Calculated properties

Ba2Sr3Ca4 [C2/m], neutral Sr vacancy (next to 3 Ba, 7 Ca and 2 Sr), 36-atom cell
functional: GGA-PBEsol
density of states within about 0.4 eV of the Fermi level: 1.465 states/eV per atom

Nb$_{2}$VPt [No. 131], vanadium-site Hf, 1/8 substitution
functional: SOGGA11
density of states within about 0.4 eV of the Fermi level: 1.119 states/eV per atom
largest spin moment on one atom: 0.003 μB